Compound, Symmetry, Theory, Cell volume per atom [Å³/atom]
monoclinic Y5Ru3, "C2/m, monoclinic", DFT-r2SCAN, 23.8
rhombohedral Pd2PtAg, "R3m, rhombohedral", DFT-r2SCAN, 15.5